crystal	space group	functional	average volume per atom [Å³/atom]
Ta2VPt	P4_2/mmc	r2SCAN	16.4